Computed values

HSE06 predicts that HgPbS2 [Amm2] (lattice fixed to that of PbSnS2) (remark: doubtful: the gap is so narrow that the bands may be crossed or inverted) has a calculated smallest direct gap of 1.427 eV.

PBEsol gives CaMgPd2Si2 [P-3m1] a phonon-limited resistivity at 300 K of 18 μΩ cm.